Calculated properties

At the harmonic transition-state theory on optB88-vdW//rev-vdW-DF2 level, the reaction Rh(C2H4)(Cp)* → Rh(C2H4)* + (Cp)* on Rh(111) (remark: the same calculation in rev-vdW-DF2 missed its lab check on barriers; DFT didn't follow the whole path) shows a log10 of the forward rate constant in s⁻¹ (200 °C) of 11.7, a log10 of the forward rate constant in s⁻¹ (300 °C) of 11.9, a log10 of the forward rate constant in s⁻¹ (400 °C) of 12.1 and a log10 of the backward rate constant in s⁻¹ (300 °C, per site at unit coverages) of 8.0.
According to r²SCAN, wurtzite-type GaN with boron substituted on 20.8% of the cation sites (relaxed lattice parameters and positions (zero stress), one Ga₃₈B₁₀N₄₈ SQS, no configurational averaging) (remark: the same calculation in HSE06 missed its lab check) has a theoretical band gap (counting any defect levels) of 2.55 eV.
At the PBEsol ΔSCF on r²SCAN+rVV10 geometries level, a C atom (bonded to 3 H and C; one of 2 alike) of intact adsorbed Hf(MeCp)2Me(OMe) on OH-terminated m-HfO₂(1̄11) (terminal OH: 2.3 nm⁻², bridging OH: 2.3 nm⁻²) (adsorbed at an areal density of 0.76/nm²) (remark: its lab check passed, but had no case like this) shows a core-level C 1s binding energy (from the vacuum level of the adsorbate-free surface, calibrated to one measured line) of 289.73 eV.
At the transition-state theory on HSE06-D3(BJ)//r²SCAN+rVV10 level, the reaction SiH3Cl(g) → SiH3* + Cl* (dissociative adsorption) at neighbouring atoms of two dimers in one row (bare Ge and bare Ge) on otherwise hydrogen-covered silicon (001)-(2×1) surface (periodic surface cell, 2.36 nm²) (remark: r2SCAN+rVV10 missed its lab check on barriers) shows a log10 of the rate of crossing the barrier in s⁻¹ (from the gas at 1 Torr, per free site, 400 °C) of 4.6, a log10 of the rate of crossing the barrier in s⁻¹ (from the gas at 1 Torr, per free site, 600 °C) of 4.0, a log10 of the rate of crossing the barrier in s⁻¹ (from the gas at 1 Torr, per free site, 800 °C) of 3.7, a log10 of the rate of crossing the barrier in s⁻¹ (from the gas at 1 Torr, per free site, 1000 °C) of 3.5, a log10 of the rate constant of crossing the barrier in s⁻¹ (from the adsorbed state, 400 °C) of 11.1 and a log10 of the rate constant of crossing the barrier in s⁻¹ (from the adsorbed state, 600 °C) of 11.3.
According to r²SCAN, the H–O complex (Hᵢ–Oᵢ) in 4H-carborundum (4H polytype, charge -1, Cs symmetry, local vibrational mode: the 4th highest of 4, an asymmetric C-O-Si stretch) (remark: the structure may be metastable in r2SCAN) has a share of the mode's kinetic energy (on the defect's O) of 0.61, a share of the mode's kinetic energy (on a C 1.41 Å from the defect's O) of 0.33, a share of the mode's kinetic energy (on a Si 1.51 Å from the defect's H) of 0.04 and an angle of the motion from the c axis (for the defect's O) of 64 degrees.
According to transition-state theory on rev-vdW-DF2//r²SCAN+rVV10, H2O adsorbed on a full inhibitor layer of methanesulfonic acid (bound by MeSO3H → CH3SO3* + ½ H2; 6.1 per nm²) on bare W(110) (1.48 nm² cell) (remark: r2SCAN+rVV10 missed its lab check on layers' densities and losses; includes a rearrangement of the surface) has a Arrhenius activation energy of molecular desorption (250 °C) of 1.29 eV, a log10 of the rate constant of molecular desorption in s⁻¹ (150 °C) of 1.2, a log10 of the rate constant of molecular desorption in s⁻¹ (250 °C) of 4.1, a log10 of the rate constant of molecular desorption in s⁻¹ (350 °C) of 6.1 and a log10 of the rate constant of molecular desorption in s⁻¹ (450 °C) of 7.5.
According to HSE06 on r²SCAN geometries, an O atom (bonded to 1 In, 1 Ga and 2 Zn; 2.98 Å from the defect) at an O vacancy holding one H (charge +1; as H on metal; the missing O was bonded to 1 In and 3 Zn; nearest metals Zn at 1.8 Å, Zn at 2.0 Å, In at 2.2 Å, Zn at 2.6 Å and Ga at 3.3 Å) in amorphous InGaZnO4 (remark: such values missed their lab check; a learned potential made the glass) has a quadrupole coupling C_Q of ¹⁷O of 3.57 MHz.
At the PBE0-D3(BJ)//ωB97X-D3(BJ) level, the gas-phase dissociation MgCl(NHMe) → Mg(NHMe) + Cl (remark: not checked against measurements) shows a bond dissociation energy at 0 K of 4.70 eV.
At the r²SCAN+rVV10//rev-vdW-DF2 level, CH3CH(CH3)CH2C(CH3)CH3 adsorbed on Ru(10-11) (remark: the same calculation in rev-vdW-DF2 missed its lab check) shows a formation energy (against CH4(g) and H2(g)) of 3.86 eV.
According to harmonic transition-state theory on optB88-vdW//rev-vdW-DF2, the TiCl₃* → TiCl₂* + Cl* step on the Al-terminated γ-TiAl(110) slab (remark: the same calculation in rev-vdW-DF2 missed its lab check on barriers) has a log10 of the forward rate constant in s⁻¹ (200 °C) of 8.7, a log10 of the forward rate constant in s⁻¹ (300 °C) of 9.4, a log10 of the forward rate constant in s⁻¹ (400 °C) of 9.9 and a log10 of the backward rate constant in s⁻¹ (300 °C, per site at unit coverages) of 11.9.
At the HSE06 on r²SCAN geometries level, an In atom (bonded to 6 O; 3.22 Å from the defect) at interstitial H (charge +1; as a hydroxyl; nearest metals In at 2.7 Å, In at 2.8 Å, In at 3.1 Å, In at 3.2 Å and In at 3.2 Å) in a-In₂O₃ (remark: such values missed their lab check, which had only other elements; a learned potential made the glass; includes a lasting rearrangement of the glass) shows a quadrupole coupling C_Q of ¹¹⁵In of -78 MHz.
According to PBEsol, an NbOI2-type monolayer of NbOBr2 (at +4% strain along the metal-oxygen chain axis with the other axis held, uniform polarization reversal at fixed lattice) (remark: not checked against measurements) has a switching barrier of 158.22 meV per 8-atom cell.